With PBEsol on r²SCAN geometries, we obtain for slip by 1/3[2-1-10] on (0001) in InP (space group P63mc) (in the shuffle set) (remark: not checked against measurements) a unstable stacking fault energy (also relaxed sideways) of 831 mJ/m².
Calculations on the reaction CHCHCH(a) → CHCHC(a) + H(a) on δ-Ni₂Si(100), Ni termination, b < a < c axis convention with optB88-vdW//rev-vdW-DF2 (remark: not checked against measurements) yield a reaction energy (each species adsorbed separately) of 0.32 eV.
With ωB97M-V//ωB97X-D3(BJ), we obtain for the ionizing collision of an electron with a free SiHClI molecule producing SiHI + Cl⁺ + 2e (remark: not checked against measurements) a thermochemical threshold energy at 0 K of 16.22 eV.
Calculations on an O atom (in Cl2HHfO2; bonded to H, O and Hf) of the adsorbed product of the step O-HfCl3* + H2O2 → O-HfCl2(OOH)* + HCl (earlier: HfCl4 binds at O-H and loses Cl as HCl) on α-cristobalite SiO2(101) with 4.9 single silanols per nm² (coverage 0.61 per nm²) with r²SCAN+rVV10 (remark: the product may have lower forms) yield a bond length O-H of 0.97 Å, a bond length O-O of 1.48 Å, a bond length O-Hf of 2.26 Å and a height above the adsorbate-free surface's top heavy atom of 2.4 Å.
With r²SCAN+rVV10 on rev-vdW-DF2 geometries, we obtain for an ordered monolayer of the alkene C8H8 (Si-H* + R-CH=CH2 → Si-CH2CH2R*, R = phenyl) on Si(111), with one H on each top Si atom (remark: this kind of calculation missed its lab check) a packing density with the lowest energy per molecule (out of 3.13, 3.91 and 5.21) of 3.91 molecules/nm².
Calculations on the reaction Ru(tmm)(CO)3 → C7H5O3Ru* + H* (by C-H scission; Ru(tmm)(CO)3 = tricarbonyl(trimethylenemethane)ruthenium) at a full inhibitor layer of butanal (bound by butanal → C4H7O* + ½ H2; 3.8 per nm²), less one molecule per cell, on bare Ru(0001) (1.57 nm² cell) with r²SCAN+rVV10 (remark: not checked against measurements; an unconfirmed saddle; the inhibitors move aside, over an unknown barrier) yield a transition-state energy (relative to the separated reactants) of -0.26 eV, an activation barrier (from the adsorbed state) of 0.38 eV and a shift of the transition-state energy by the inhibitor (inhibited less uninhibited surface, each at its best site) of 3.37 eV.
Calculations on the Mg_Hf–Si_Hf complex in monoclinic HfO₂ (space group #14) (q = -2, point group C1) with HSE06 at r²SCAN's lattice yield a mean distance from Si to 4 O neighbours (for the defect's Si) of 1.661 Å.
Calculations on the reaction [C2H3O2]* + Ru(tmm)(CO)3 → [C2H3O2]Ru(tmm)(CO)2* + CO (Ru(tmm)(CO)3 = tricarbonyl(trimethylenemethane)ruthenium) at a full inhibitor layer of acetic acid (bound by AcOH + OH* → C2H3O2* + H2O; 4.5 per nm²) on hydroxylated m-ZrO₂(1̄11) surface (4.5 bridging OH/nm²) (1.33 nm² supercell) with ωB97M-V//r²SCAN+rVV10 (remark: not checked against measurements) yield a transition-state energy (relative to the separated reactants) of 1.06 eV, an activation barrier (from the adsorbed state) of 1.89 eV, a reaction energy (from the separated reactants to the adsorbed products) of 0.54 eV and a reaction energy (from the separated reactants to the separated products) of 0.99 eV.
Calculations on gaseous RuH(PF3)4⁺ (singlet, cation of: hydridotetrakis(trifluorophosphine)ruthenium) with ωB97X-D3(BJ) yield a Ru-H distance of 1.542 Å, a shortest Ru-P distance (center to ligand) of 2.262 Å, a longest Ru-P distance (center to ligand) of 2.275 Å, a smallest H-Ru-P angle of 83 degrees, a largest H-Ru-P angle of 87 degrees and a smallest P-Ru-P angle of 89 degrees.
With HSE06-D3//r²SCAN+rVV10, we obtain for SiH(NMe2)3 adsorbed on bare Si0.5Ge0.5(100), with buckled dimers (p(2×2)) (associative (non-dissociative) adsorption at 0.82 nm⁻²) (remark: the same calculation in r2SCAN+rVV10 missed its lab check; one random arrangement of the alloy) an adsorption energy (negative if bound) of -1.94 eV.
Calculations on Rh₃P₂ (space group #115) (at the r2SCAN equilibrium geometry) with HSE06 + Boltzmann transport with a constant mean free path (remark: the same calculation in r2SCAN missed its lab check; the lattice has imaginary phonons at 295 K in one or more functionals) yield an apparent carrier density from the size of the mean Hall coefficient at 295 K of 14.9 ×10²² cm⁻³ and a Hall mobility at 295 K per nm of mean free path of 0.263 cm²/(V s).
With r²SCAN+rVV10, we obtain for the reaction Hf(MeCp)2Me(OMe) → Hf(MeCp)2(OMe)* + Me* (Hf(MeCp)2Me(OMe) = methoxo(methyl)bis(methylcyclopentadienyl)hafnium) at a full inhibitor layer of acetic acid (bound by AcOH → C2H3O2* + ½ H2; 6.7 per nm²), less one molecule per cell, on bare Cu(111) (1.48 nm² cell) (remark: an unconfirmed saddle; the inhibitors move aside, over an unknown barrier) a Bader charge of the reacting Cu atom at the transition state of 0.17 e, a Bader charge of the reacting Hf atom at the transition state of 2.13 e and a Bader charge of the reacting C atom at the transition state of -0.36 e.